{"compound": "CoAl", "space_group": "R-3m", "system": "-1% biaxial strain in the (0001) plane", "method": "PET-OMat-S (machine-learned potential)", "total energy per atom referenced to zero strain [meV/atom]": 2.334, "average in-plane normal stress (+ tensile, − compressive) [GPa]": -2.959}